DFT results

Q: What does r2SCAN+rVV10 give for the reaction Si-CH3 + H2 → Si-H + CH4 of one molecule with one Si-CH3 bond in porous organosilicate glass (SiCOH) with two methyl groups to three Si (modelled as Si27C18O45H54) (at one 1.83 Å bond picked as typical, with the attacked Si bonded to 3 O and 1 C, and the leaving C to 3 H and 1 Si at angles of 110°, 110° and 112° to the bond, in the product) (remark: the glass is a bond-switching model)?
A: The Si(attacked)–H(attacking, from the molecule) distance is 1.46 Å.

Q: What does DD-r2SCAN give for an arsenic-on-nitrogen substitution in β-trisilicon tetranitride (3-fold Si-coordinated N site, mean distance 1.74 Å, total magnetic moment 1 μB for q = -1 and 0 μB for q = -2, metastable configuration for q = -2) (remark: one charge is never the lowest (negative U))?
A: The generalised configuration coordinate offset ΔQ between the -1 and -2 charge states is 2.55 amu^½ Å and the largest single-atom relaxation between charge states -1 and -2 is 0.25 Å.

Task: estimate the ωB97X-D3(BJ) result for gaseous TaCl4(OCH2CF3) (name: tetrachloro(2,2,2-trifluoroethoxo)tantalum).
Answer: Hirshfeld partial charge on tantalum 0.65 e, lowest Cl Hirshfeld atomic charge -0.18 e, most positive Cl net atomic charge by Hirshfeld partitioning -0.11 e and Hirshfeld charge on the 2,2,2-trifluoroethoxo ligand -0.11 e

Task: estimate the r2SCAN on r2SCAN+rVV10 geometries result for a surface Zr atom (bonded to 6 O, and to O of the adsorbate; 1.0 Å below the adsorbate-free surface's top heavy atom; one of 2 alike) beside intact adsorbed acetylacetone (enol) on pristine (-111) facet of m-ZrO2 (areal coverage of 0.75 per square nanometer) (remark: at best metastable, as a reacted form is lower).
Answer: Zr Bader charge (ground state) 2.68 e, Bader charge on core-ionised Zr, counting the hole's positive charge 2.70 e and range of initial-state Zr 3d5/2 core-level shifts among like atoms (max − min) 0.17 eV

Task: estimate the r2SCAN+rVV10 result for an isolated AlN(110) slab of 16 cation planes built from the B1 (Fm-3m) phase (clean surface) (remark: not checked against measurements).
Answer: surface stress f along the 2.85 Å cell axis (f > 0 for tension) -8.59 N/m, diagonal component of the surface stress tensor perpendicular to the 2.85 Å lattice vector (tension taken as positive) 11.09 N/m and unsigned shear surface stress along the cell's 2.85 Å side 0.01 N/m

Task: estimate the transition-state theory on PBE0-D3(BJ) result for the gas-phase reaction WF6 + H2 → WHF5 + HF (remark: not checked against measurements).
Answer: base-10 logarithm of the per-molecule reaction rate in s⁻¹ at 200 °C and p(co-reactant) = 100 Pa -14.6, base-10 logarithm of the per-molecule reaction rate in s⁻¹ at 300 °C and p(co-reactant) = 100 Pa -11.2 and base-10 logarithm of the per-molecule reaction rate in s⁻¹ at 400 °C and p(co-reactant) = 100 Pa -8.9

Task: estimate the LAK on r2SCAN geometries result for a Zn atom (bonded to 4 O at 1.86 to 2.19 Å) in amorphous 5:1:6 indium-gallium-zinc oxide (quenched structure 1, no defects) (remark: such values missed their lab check; a learned potential made the glass).
Answer: ⁶⁷Zn quadrupolar coupling constant C_Q 37.4 MHz

Task: estimate the r2SCAN+rVV10//rev-vdW-DF2 result for the reaction 6 Pt(CH2CHCH2)2(g) + 5 SiH3N(CH3)2(g) → Pt6Si5(s) + 12 CH3CHCH2(g) + 4 HN(CH3)2(g) + CH3NCH2(g) (remark: this method missed its lab check, putting depositions too far uphill).
Answer: reaction energy (electronic) -18.18 eV, reaction free energy at 200 °C with each gas at 1 bar -22.26 eV, reaction free energy at 300 °C with each gas at 1 bar -23.29 eV and reaction free energy at 400 °C with each gas at 1 bar -24.29 eV

Task: estimate the rev-vdW-DF2 result for CH3CH2CHC* dissociation to CH3CHCHC* + H* on the TiN(100) surface exposing both N and Ti (remark: not checked against measurements).
Answer: ΔEr (each adsorbed species calculated separately) 0.91 eV

Q: What does ωB97M-V//ωB97X-D3(BJ) give for the gas-phase dissociative electron attachment e⁻ + GaHEt2 → GaHEt⁻ + C2H5 (remark: not checked against measurements)?
A: The thermochemical threshold Eth(0 K) is 1.90 eV.

Q: What does DFT-HSE06 give for interstitial Ti in wurtzite GaN in P63mc (charge +2, spin 1, about C3v symmetry, nucleus: Ga with 4 N at 1.90 to 2.03 Å and 1 Ti at 2.65 Å, 2.65 Å from the atom with the most spin, mean of 3 alike) (remark: the isotropic part lacks core polarization)?
A: The isotropic hyperfine parameter a(⁶⁹Ga) is -20.3 MHz and the anisotropic part (A∥ − a_iso)/2 of the ⁶⁹Ga hyperfine interaction is -0.93 MHz.

Q: What does r2SCAN+rVV10 give for polar orthorhombic (Pca21) Hf0.5Zr0.5O2 with Mg on 3.12% of the cation sites and compensating vacancies on 1.56% of the O sites ((111) film at -1% biaxial strain, one quasi-random Zr16Hf15MgO63 cell) (remark: not checked against measurements)?
A: The mean strain-clamped static permittivity, electronic plus ionic is 22.3, the through-thickness static dielectric constant at fixed strain is 23.2, the mean high-frequency relative permittivity is 4.83, the static dielectric constant along the long a axis at fixed strain is 19.3, the strain-clamped static dielectric constant εbb is 23.5 and the static relative permittivity εr along the polar c-axis at constant strain is 24.1.